First-principles data

Task: estimate the band alignment (HSE06, as a correction to r2SCAN+rVV10) result for the (101) surface of CsTbTeCl2 (Pnma) (against: Si) (remark: 4f levels left out).
Answer: HSE06 conduction band offset at the most stable surface relative to Si 2.00 eV, VBO relative to Si (HSE06, lowest-energy facet, positive for a VBM below that of Si) -0.54 eV and lowest barrier to carrier injection from silicon with the HSE06 hybrid functional -0.54 eV